DFT results

TiVSi₄ (Amm2, No. 38), (010) facet, 5.2 Å film | r²SCAN | surface energy per unit area 2.04 J m-2
Ge₃Si₃SeN₇ (R3, No. 146), far pair | GGA-PBEsol | pair interaction energy (negative = attractive) -0.013 eV
ordered BiSbTe₂.₅Se₀.₅ (P1, No. 1), neutral Sb vacancy (site 2 of 2), 30-atom cell, from the pure elements | PBE+D4 (remark: doubtful: it includes the strain energy of another functional's geometry) | formation energy E_f 2.06 eV
hcp Pb, (0001) facet, 17.5 Å film | LDA | surface energy per unit area 0.41 J m-2 [measured: Pb (Fm-3m): mean surface energy 0.56 J/m² (generally measured just below the melting point)]